AgPd2Sb, (110) film, about 9 Å thick (on the ordered crystal's own axes)
functional: BLYP
work function: 4.20 eV

SnSe2 (tin(IV) selenide), substitutional Cl impurity at the Se site (Cl_Se) in a sheet, 1 in 24
functional: DFT-r2SCAN
substitution energy: -0.70 eV

Al12Nb3Ti [Im-3m, No. 229]
functional: DFT (LDA)
remark: doubtful: it includes the strain energy of another functional's geometry
formation energy referenced to the Pm-3m phases of TiAl3 and NbAl3: -0.148 meV per atom

In2LaPd4 [I4/mmm, No. 139]
functional: vdW-DF2
D(E) averaged from about 0.4 eV below to about 0.4 eV above EF: 0.448 states/eV per atom

C3Hf4N3Zr2 [Pmm2, No. 25]
functional: v2-sregTM
D(E) averaged from about 0.4 eV below to about 0.4 eV above EF: 0.245 states/eV per atom

CuTi2W [P4/mmm, No. 123], neutral O interstitial defect (O_i), 32-atom cell
functional: r2SCAN+rVV10
D(E) averaged from about 0.4 eV below to about 0.4 eV above EF: 0.861 states/eV per atom

Au14ZnIn [P4/mmm], neutral H interstitial, 32-atom cell, from the pure elements
functional: SevenNet-0 (machine-learned potential)
formation enthalpy: 0.57 eV

ordered Sr0.5Ca0.5PtSi0.5Ge2.5 [Amm2, No. 38]
functional: vdW-DF-C09
remark: doubtful: it includes the strain energy of another functional's geometry
formation energy referenced to the Amm2 phases of Sr2Pt2SiGe5 and Ca2Pt2SiGe5: 0.469 meV per atom

Rh4Co [I4/m], (110) surface, 4.2 Å film
functional: r2SCAN+rVV10
remark: doubtful: it includes the strain energy of another functional's geometry
surface energy per unit area: 2.91 J/m^2

F6NaSrV [P312, No. 149], neutral F interstitial (F_i), 27-atom cell
functional: DFT-r2SCAN
maximum host-atom displacement: 0.771 angstrom

LuN3W [C2/c, No. 15]
functional: DFT-HSE06
theoretical energy band gap: 3.17 eV

monoclinic sodium antimony disulfide, (001) face, 8.5 Å film
functional: PET-OMAD-S+D3(BJ) (machine-learned potential)
surface energy per unit area: 0.52 J/m^2